Simulation summary

DFT-r2SCAN run on W (Pm-3n), interstitial Be diffusion finished: Bader charge on Be in the most stable configuration = 1.19 e, local magnetic moment on Be in the most stable configuration = 0 Bohr magnetons, relaxation volume in the lowest-energy state = 9.5 Å^3, nearest beryllium-tungsten separation in the lowest-energy state = 2.02 Å